Computed values

We ran PBEsol ΔSCF on r²SCAN+rVV10 geometries on a surface Cu atom (bonded to 9 Cu, and to Cl of the adsorbate; level with the adsorbate-free surface's top heavy atom; one of 9 alike) beside the adsorbed product of the step MoCl3* → MoCl2* + Cl* (earlier: MoCl5 dissociates at its bond to Cl, then the fragment gives Cl to the face) on clean Cu(111) (coverage 1.14 × 10¹⁴ cm⁻²) (remark: its lab check passed, but had no case like this; the product may have lower forms) and found that its E_B(Cu 2p3/2) (E_F = 0, calibrated to one experimental line) is 932.64 eV and its Cu 2p3/2 binding energy shift relative to the substrate peak is -0.17 eV.